First-principles data

BaRuIrB2 (I-4m2) | DFT (r2SCAN) | avg. Bader charge (Ba) 1.31 e | avg. Bader charge (Ru) -0.24 e | avg. Bader charge (Ir) -0.73 e | avg. Bader charge (B) -0.17 e